Computed values

formula & space group & case & theory & remark & result \\
\hline
Sr$_2$RuRhO$_6$ & R$\bar{3}$ & neutral interstitial hydrogen, 30-atom simulation cell & r²SCAN+D3(BJ)-ATM & - & total magnetization of the cell 8 Bohr magnetons; maximum atom-resolved spin moment 1.565 Bohr magnetons \\
V$_3$CrPt$_4$ & I4/mmm & - & PET-OMat-S (machine-learned potential) & - & VRH shear modulus G 125.2 GPa; polycrystalline Young's modulus (Hill) 313.7 GPa; ω$_{max}$(Γ) of the simulation cell 246.7 cm^-1; mixing energy relative to VPt and CrPt in the P4/mmm structure -16.70 meV/atom; Voigt-Reuss-Hill Poisson ratio ν$_{VRH}$ 0.253; speed of sound (longitudinal, polycrystalline) 5.132 km s⁻¹ \\
CoNi$_2$B & Cmcm & (110) slab, t$_{film}$ = 7.8 Å & r²SCAN & doubtful & work function 4.74 eV \\
La$_2$Pd$_3$RuGe$_4$ & P$\bar{4}$m2 & neutral germanium vacancy (site 1 of 3), vs. pure elements, 30 atoms/cell & r²SCAN & - & formation enthalpy 1.13 eV \\
Ga$_3$Al$_3$N$_4$As$_2$ & P3m1 & neutral arsenic vacancy (next to 3 Al and 1 Ga), 36-atom simulation cell & r²SCAN & - & density of states within about 0.4 eV of the Fermi energy 0.099 states/eV per atom \\
BaCu$_2$Al & - & thin (10$\bar{1}$0)-oriented layer, about 7 Å thick, orientation given in the ordered crystal's axes, with silver in place of the outermost copper & r²SCAN & doubtful & density of states within about 0.2 eV of the Fermi energy 0.482 states/eV per atom \\
inverse Heusler Fe2CoSi & F-43m & - & PBEsol+SOC & - & density of states within about 0.2 eV of the Fermi energy 0.423 states/eV per atom; maximum atom-resolved spin moment 2.604 Bohr magnetons; maximum on-site orbital magnetic moment (absolute value) 0.048 Bohr magnetons \\
RhSbS$_3$ & - & nickel dopant on a rhodium site in a sheet, substituted fraction x = 1/8 & HSE06+SOC & doubtful & total magnetization of the cell 2.995 Bohr magnetons \\
NiAu$_5$ & C2/m & (100) slab, t$_{film}$ = 13.1 Å & HSE & doubtful: it includes the strain energy of another functional's geometry & specific surface energy 0.97 J/m² \\
IrPtNi$_3$Al$_5$ & P4mm & - & GGA-PBEsol & - & lowest optical-branch frequency at the BZ center (negative for an imaginary mode) 63.41 cm^-1 \\
Sn$_2$GeSe$_6$ & C2/m & isolated sheet, N = 2 layers & r²SCAN+D3(BJ) & - & electron affinity χ 5.52 eV \\
ordered GaAs$_{0.5}$Sb$_{0.5}$ & C2/m & - & r²SCAN & - & mean atomic volume 21.2 Å³/atom \\